Computed values

Rb2KAt3 (P-3m1); PET-MAD-S 1.6 (machine-learned potential); bulk modulus B: 9 GPa